Relaxed structures from a DFT study of the reaction O-H* + Ni(iPr-amd)2 → O-Ni(iPr-amd)* + HiPr-amd (first ligand exchange; iPr-amd = N,N'-diisopropylacetamidinato) on hydroxylated α-Al2O3(0001), with 15.3 bridging OH per nm²

They can include metastable forms and reference structures, such as a clean host or a free molecule. Learned potentials proposed many of the starting structures, and made any amorphous part.

A slab (Al49C8H37N2NiO84, net moment 2 μB), relaxed in r2SCAN+rVV10 with the first 35 atoms held:
181
Lattice="12.5758 0 0 -6.2879 10.891 0 0 0 27.5" pbc="T T F"
Al 0.001 0 6
Al 8.085 1.556 6
Al 3.594 3.112 6
Al -0.897 4.668 6
Al 7.187 6.224 6
Al 2.696 7.78 6
Al -1.796 9.335 6
O 11.002 0.59 6.137
O 1.299 1.069 6.137
O 3.871 1.453 6.137
O 6.511 2.146 6.137
O 9.383 2.625 6.137
O -0.621 3.009 6.137
O 2.019 3.702 6.137
O 4.892 4.181 6.137
O 7.464 4.565 6.137
O -2.472 5.258 6.137
O 0.401 5.737 6.137
O 2.972 6.121 6.137
O 5.612 6.814 6.137
O -4.091 7.293 6.137
O -1.519 7.677 6.137
O 1.121 8.369 6.137
O 3.994 8.848 6.137
O 6.565 9.233 6.137
O -3.37 9.925 6.137
O -0.498 10.404 6.137
O 2.074 10.788 6.137
Al 5.39 1.038 7.002
Al 0.899 2.594 7.002
Al 8.984 4.149 7.002
Al 4.492 5.705 7.002
Al 0.001 7.261 7.002
Al -4.49 8.817 7.002
Al 3.594 10.373 7.002
Al 2.695 0.519 7.28
Al 10.781 2.076 7.284
Al 6.288 3.63 7.281
Al 1.797 5.186 7.283
Al -2.693 6.741 7.28
Al 5.39 8.3 7.279
Al 0.899 9.854 7.279
O 4.279 0.064 8.277
O 6.791 0.558 8.282
O 9.594 0.933 8.286
O -0.217 1.625 8.281
O 2.297 2.116 8.279
O 5.106 2.488 8.282
O 7.867 3.177 8.286
O 10.382 3.67 8.283
O 0.615 4.046 8.282
O 3.379 4.73 8.278
O 5.89 5.225 8.278
O 8.697 5.597 8.278
O -1.112 6.287 8.281
O 1.401 6.782 8.278
O 4.208 7.156 8.278
O 6.969 7.845 8.276
O -3.092 8.337 8.272
O -0.28 8.711 8.275
O 2.479 9.404 8.276
O 4.991 9.897 8.279
O -4.774 10.27 8.273
Al 7.186 6.224 9.143
Al 2.696 7.784 9.136
Al -1.791 9.329 9.142
Al 0.003 0.005 9.151
Al 8.085 1.554 9.158
Al 3.588 3.112 9.152
Al -0.893 4.668 9.158
Al 5.386 1.033 9.609
Al 0.899 2.605 9.623
Al 8.98 4.147 9.614
Al 4.489 5.698 9.608
Al 0.008 7.254 9.618
Al -4.492 8.819 9.602
Al 3.592 10.377 9.617
O 8.303 7.179 10.443
O 6.569 9.466 10.448
O -3.184 9.814 10.45
O 8.365 0.105 10.491
O 11.183 0.487 10.471
O 1.111 0.965 10.464
O 3.865 1.665 10.46
O 6.695 2.024 10.472
O 9.19 2.518 10.476
O -0.621 3.236 10.477
O 2.197 3.593 10.487
O 4.704 4.07 10.469
O 7.454 4.786 10.474
O -2.291 5.143 10.468
O 0.218 5.634 10.481
O 2.974 6.315 10.46
O 5.796 6.703 10.464
O -1.517 7.899 10.453
O 1.317 8.264 10.459
O 3.801 8.743 10.462
O -0.681 10.295 10.465
Al 2.691 0.499 11.384
Al 10.777 2.078 11.4
Al 6.279 3.623 11.377
Al -2.689 6.739 11.376
Al 5.403 8.329 11.374
Al 0.894 9.834 11.388
Al 1.796 5.21 11.49
Al -0.021 0.037 11.726
Al 8.06 1.572 11.737
Al 3.553 3.091 11.712
Al -0.915 4.691 11.728
Al 7.18 6.258 11.702
Al 2.715 7.713 11.676
Al -1.818 9.348 11.705
O -2.98 8.229 12.545
O 6.953 0.416 12.618
H 4.819 0.583 12.646
O 9.596 1.113 12.594
O -0.422 1.552 12.635
O 2.432 1.963 12.598
O 5.115 2.649 12.555
O 7.638 3.111 12.63
O -2.048 3.563 12.617
O 0.603 4.246 12.631
O 5.992 5.167 12.622
O 8.699 5.763 12.568
O -1.323 6.221 12.617
H -0.565 6.832 12.627
O 4.271 7.436 12.595
O 6.794 7.785 12.591
H 7.552 8.393 12.61
O -0.285 8.881 12.574
O 5.13 9.803 12.58
O -4.774 10.422 12.562
O -2.221 10.858 12.627
H 0.327 2.171 12.674
H 8.396 3.721 12.655
O 3.155 4.556 12.674
O 1.648 6.676 12.676
O 2.275 9.22 12.701
H 3.957 5.073 12.775
H 4.681 6.593 12.81
H 3.055 9.802 12.799
H 2.799 1.708 13.447
H -1.634 3.284 13.438
H -2.69 8.017 13.433
H 5.468 9.429 13.397
H 7.283 0.154 13.48
H 9.748 1.415 13.49
H 5.287 2.858 13.472
H 0.766 4.676 13.474
H 6.385 4.883 13.453
H 8.87 6.034 13.47
H -0.187 9.127 13.5
H -4.614 10.677 13.47
Ni 1.884 7.777 14.184
H -1.632 7.343 14.654
H 5.181 7.991 14.698
H 4.352 10.583 14.72
H -1.927 9.062 15.067
C -1.782 8.056 15.471
N 0.625 8.463 15.659
C 5.203 8.11 15.782
N 2.825 8.6 15.767
C 4.375 10.506 15.808
H -0.211 5.898 16.025
H -2.683 7.769 16.02
H 6.19 8.469 16.08
H 9.897 0.283 16.211
H 5.051 7.119 16.217
H 5.35 10.857 16.156
C 4.114 9.065 16.252
C -0.561 7.998 16.369
C 1.691 8.824 16.392
C -0.361 6.568 16.877
H -0.744 8.65 17.234
H -1.231 6.216 17.439
H 4.116 9.044 17.35
H 0.518 6.494 17.522
C 1.569 9.41 17.772
H 0.731 10.106 17.814
H 2.472 9.937 18.067
H 1.38 8.627 18.511
